First-principles data

Rb2KCl3 (space group P-3m1); HLE16; mean electronic relative permittivity: 1.926; long-wavelength refractive index (mean over directions): 1.388; birefringence (extraordinary less ordinary index): 0.001
InHOS (space group P2₁/m); HLE16; mean electronic relative permittivity: 3.802; long-wavelength refractive index (mean over directions): 1.950
Zn₄InGaO₇ (space group P6₃/mmc), (0001) biaxial strain, ε = -2.4%; r2SCAN+D3(BJ); mean electronic relative permittivity: 4.117; long-wavelength refractive index (mean over directions): 2.029
KLi₂Sb (space group Pmmn); DFT (PBEsol) (remark: doubtful); mean electronic relative permittivity: 6.818; mean lattice thermal conductivity at 300 K: 1.958 W/(m K); mean lattice thermal conductivity at 300 K with a single isotope of each element: 1.979 W/(m K); long-wavelength refractive index (mean over directions): 2.611